Simulation summary

With hybrid DFT (HSE06), we obtain for lime (calcium oxide) a mean electron effective mass of 0.54 m_e. Measurements on CaO (phase not stated) find an electron mass of 0.5 m_e (700 K, Hall mobility).

With DFT (r2SCAN), we obtain for ordered Sn0.125Ge0.125Si0.75 (No. 82) (1 + 1 superlattice) a mean electron effective mass of 0.27 m_e.

With hybrid DFT (HSE06), we obtain for Ag1 H4 Li3 S2 Se2 (No. 3) (2 + 2 superlattice) a mean electron effective mass of 0.40 m_e.

Calculations on ZnGa2Se2S2 (Cmm2) (1 + 1 superlattice) with DFT (PBEsol) yield a mean electron effective mass of 0.17 m_e.